Crystal	Symmetry	Case	Method	Remark	3D O vacancy migration barrier [eV]
Ba3La7Cr7Ti3O30	P1, No. 1	-	r2SCAN+U (on a learned potential's structures, which DFT didn't relax again where its forces were small, with any size correction from that potential's own relaxations)	here with no correction for the supercell's size	1.17
ZnBeO2	Pna21, No. 33	ion: O, by: vacancy, directions: 3	r2SCAN (on a learned potential's structures, which DFT didn't relax again where its forces were small, with any size correction from that potential's own relaxations)	-	1.24
La2NiGeO6	R-3, No. 148	ion: O, by: vacancy, directions: 3	r2SCAN+U (on a learned potential's structures, which DFT didn't relax again where its forces were small, with any size correction from that potential's own relaxations)	here with no correction for the supercell's size	0.84
RbLa2InO5	Pnma, No. 62	ion: O, by: vacancy, directions: 3	r2SCAN (on a learned potential's structures, which DFT didn't relax again where its forces were small, with any size correction from that potential's own relaxations)	-	1.26
La2NiGaO6	C2/m, No. 12	ion: O, by: vacancy, directions: 3	r2SCAN+U (on a learned potential's structures, which DFT didn't relax again where its forces were small, with any size correction from that potential's own relaxations)	here with no correction for the supercell's size	0.91
InRuO4	P21/c, No. 14	-	r2SCAN (on a learned potential's structures, which DFT didn't relax again where its forces were small, with any size correction from that potential's own relaxations)	here with no correction for the supercell's size	1.74
BeO	Pm-3n, No. 223	ion: O, by: vacancy, directions: 3	r2SCAN (on a learned potential's structures, which DFT didn't relax again where its forces were small, with any size correction from that potential's own relaxations)	-	1.12
Co3AsO8	C2/m, No. 12	-	r2SCAN+U (on a learned potential's structures, which DFT didn't relax again where its forces were small, with any size correction from that potential's own relaxations)	here with no correction for the supercell's size	2.30
sodalite-type Ca4Al6O13	-	ion: O, by: vacancy, directions: 3	r2SCAN (on a learned potential's structures, which DFT didn't relax again where its forces were small, with any size correction from that potential's own relaxations)	here with no correction for the supercell's size	2.24
Sr2TiVO6	I4/mmm, No. 139	ion: O, by: vacancy, directions: 3	r2SCAN+U (on a learned potential's structures, which DFT didn't relax again where its forces were small, with any size correction from that potential's own relaxations)	here with no correction for the supercell's size	0.51
Ho2Ti2O7	Fd-3m, No. 227	ion: O, by: vacancy, directions: 3	r2SCAN+U (on a learned potential's structures, which DFT didn't relax again where its forces were small, with any size correction from that potential's own relaxations)	-	0.35
Bi2O2Se	I4/mmm, No. 139	-	r2SCAN (on a learned potential's structures, which DFT didn't relax again where its forces were small, with any size correction from that potential's own relaxations)	here with no correction for the supercell's size	3.02